r2SCAN+D3(BJ) predicts that C14H14Cl2N2OZn (space group P-1) (remark: doubtful: the cell isn't fully relaxed) has an energy of formation of -0.25 eV/atom.
PBE0 gives NiTa$_2$O$_6$ (space group P$\bar{4}$2$_1$m) a computed band gap of 5.13 eV.
MACE-MPA-0 (machine-learned potential) gives RhPtCuAl$_6$ (space group P4mm) a shear modulus (Hill average) of 49.74 GPa, a Young's modulus (Hill average) of 130.9 GPa, an elastic constant C11 of 214.8 GPa, an elastic constant C12 of 44.49 GPa, an elastic constant C13 of 78.69 GPa and an elastic constant C33 of 241.3 GPa.
HSE gives Mg$_2$Nb$_2$O$_7$ (space group C2/m) an onset of strong absorption (10 per μm) of 5.542 eV, a reflectance at 589 nm of 9.877 %, a refractive index at 589 nm of 1.917, an extinction coefficient at 589 nm of 0.000, a refractive index at 193 nm of 2.322 and an extinction coefficient at 193 nm of 0.689.